DFT results

Compound, System, Functional, Remark, Result
beta-N4Si3, "Bi replacing Si (Bi_Si), charge -2, spin 1/2, about Cs symmetry, nucleus: Si with 4 N at 1.71 to 1.74 Å, 5.66 Å from the atom with the most spin, mean of 2 alike", DD-PBE0 on HSE06 geometries, the isotropic part lacks core polarization, Fermi-contact hyperfine coupling a for silicon-29 -3.36 MHz; ²⁹Si anisotropic HFCC A_aniso (A∥ = A_iso + 2A_aniso) -0.18 MHz
"In-Ga-Zn oxide (amorphous, 4:1:1 metal atomic ratio)", "In atom (bonded to 5 O; 3.15 Å from the defect) at an O vacancy holding one H (charge +1; as H on metal; the missing O was bonded to 3 In; nearest metals In at 2.1 Å, In at 2.3 Å, In at 2.5 Å, In at 3.1 Å and In at 3.2 Å)", LAK on r2SCAN geometries, "such values missed their lab check, which had only other elements; a learned potential made the glass; the sign means little, as η is near 1", ¹¹⁵In quadrupolar coupling constant C_Q -277 MHz
amorphous HfO2 with 6.7 F atoms/nm², "O atom (bonded to C; one of 5 alike) of intact adsorbed Mo(CO)6, coverage 0.84 per nm²", PBEsol ΔSCF on r2SCAN+rVV10 geometries, "not checked against measurements; one small patch, and a learned potential made the glass; the surface is metastable, as it has a lower form", core-level O 1s binding-energy shift relative to O bonded to C in gaseous hexacarbonylmolybdenum -0.03 eV
O(2×2)/Ru(0001) surface with hcp-site O at 1/4 ML coverage, "surface O atom (bonded to 3 Ru, and to Si of the adsorbate; 0.1 Å above the adsorbate-free surface's top heavy atom) beside intact adsorbed SiI4, coverage 0.99 per nm²", r2SCAN+rVV10, "at best metastable, as a reacted form is lower", O–Ru bond length 2.12 Å; bond length between surface O and adsorbate Si 1.68 Å